With HSE06, we obtain for WOF3 in #19 a largest magnitude of the magnetisation integrated over one W-centred atomic sphere of 0.41 μ_B.
Calculations on Fe2(SeO3)3·H2O in #14 with HSE06 yield a largest magnitude of the magnetisation integrated over one Fe-centred atomic sphere of 4.03 μ_B and a largest magnitude of the magnetisation integrated over one O-centred atomic sphere of 0.10 μ_B.